First-principles data

With Ziman's formula (on r2SCAN's electron-phonon coupling, with PBEsol's spin-orbit correction), we obtain for NaSrCu2Sb2 [#164] (spin-orbit: if heavy) a phonon-limited TCR at room temperature (r2SCAN, including any SOC correction) of 0.355 % per K.